Simulation summary

Crystal, Symmetry, Functional, Result
AgMg8Li3, C2/m, r2SCAN, phonon-limited resistivity at 300 K along the best direction 5.42 μΩ cm
Pd3MnGe2, Pmc21, PBEsol, phonon-limited resistivity at 300 K along the best direction 29.01 μΩ cm; mean spin polarisation of a current that phonons alone scatter 80 %; size of the mean spin polarisation of a current that phonons alone scatter 80 %; largest spin polarisation along any direction of a current that phonons alone scatter 82 %
ZrHf3N, Cm, PBEsol, phonon-limited resistivity at 300 K along the best direction 67.62 μΩ cm; ratio of the highest to the lowest resistivity by direction 2.23; phonon-limited resistivity at 77 K by Ziman's formula 17.95 μΩ cm; rise of the phonon-limited resistivity with temperature at 300 K 0.361 % per K; Drude lifetime of the electrons at 300 K 20.3 fs; plasma energy in PBEsol 1.52 eV
Tl3Pd4Sr2, Cmce, r2SCAN, phonon-limited resistivity at 300 K along the best direction 37.10 μΩ cm
Ni2Fe7, Fmmm, PBEsol, phonon-limited resistivity at 300 K along the best direction 6.67 μΩ cm; mean spin polarisation of a current that phonons alone scatter 86 %; size of the mean spin polarisation of a current that phonons alone scatter 86 %; largest spin polarisation along any direction of a current that phonons alone scatter 87 %
Tm2Al3, Fdd2, r2SCAN, phonon-limited resistivity at 300 K along the best direction 43.51 μΩ cm
Mn2As, P4/nmm, PBEsol, phonon-limited resistivity at 300 K along the best direction 130.24 μΩ cm; size of the mean spin polarisation of a current that phonons alone scatter 0.00 %; largest spin polarisation along any direction of a current that phonons alone scatter 0.00 %
Ca2Na5, I4/mmm, r2SCAN, phonon-limited resistivity at 300 K along the best direction 5.28 μΩ cm
Ti3Y5N8, R-3m, PBEsol, phonon-limited resistivity at 300 K along the best direction 26.44 μΩ cm; ratio of the highest to the lowest resistivity by direction 1.13; phonon-limited resistivity at 77 K by Ziman's formula 2.92 μΩ cm; rise of the phonon-limited resistivity with temperature at 300 K 0.424 % per K; Drude lifetime of the electrons at 300 K 7.0 fs; plasma energy in PBEsol 4.94 eV
Zr2ScN3, I4/mmm, r2SCAN, phonon-limited resistivity at 300 K along the best direction 13.01 μΩ cm
TiZr3N4, R-3m, r2SCAN, phonon-limited resistivity at 300 K along the best direction 20.99 μΩ cm
Cu2LiSi, Fm-3m, PBEsol, phonon-limited resistivity at 300 K along the best direction 5.23 μΩ cm; ratio of the highest to the lowest resistivity by direction 1.00; phonon-limited resistivity at 77 K by Ziman's formula 0.74 μΩ cm; rise of the phonon-limited resistivity with temperature at 300 K 0.381 % per K; Drude lifetime of the electrons at 300 K 15.8 fs; plasma energy in PBEsol 7.70 eV